{"formula": "Ta2NbC2", "sg": "C2/c, #15", "xc": "r2SCAN", "cell length a [angstrom]": 5.448, "unit-cell edge length b [angstrom]": 9.326, "lattice parameter c [angstrom]": 5.450, "calculated density [g/cm³]": 12.28, "mean NN distance [angstrom]": 2.147, "β angle of the conventional unit cell [deg]": 110.7}
{"formula": "Mg3Hf3NiPd5", "sg": "Cmm2, #35", "case": "under 4 GPa pressure", "xc": "PET-MAD-S 1.6 (machine-learned potential)", "remark": "without LO-TO splitting", "maximum zone-center phonon frequency (no LO-TO splitting) [cm-1]": 288}